Calculated properties

ZrTiSe4 [P2/m], -1% uniaxial strain along [010] / rVV10 / near-Fermi-level density of states (DOS, window half-width ≈ 0.2 eV): 0.217 states/eV per atom / E_strained − E_unstrained: 0.780 meV/atom / applied uniaxial stress (σ > 0 for tension): -0.949 GPa
triclinic C16H30Si2 [P-1], at 0.5 GPa / r2SCAN+D3(BJ) / wavenumber of the lowest-lying optical phonon at the Brillouin zone centre (negative if imaginary): 56.40 cm⁻¹